DFT results

formula	symmetry	method	lattice constant a [Å]	lattice constant c [Å]
LaMn3F15	R3m	PBE+U	12.77	5.747